Calculated properties

When Ba2SrO3 (barium strontium oxide) (Immm) is calculated with DFT-r2SCAN, the heat of formation is -2.8 eV atom⁻¹.
When the Y-Sc-Mg compound Y4ScMg5 (P4/mmm) is calculated with DFT-r2SCAN, the heat of formation is -0.1 eV atom⁻¹.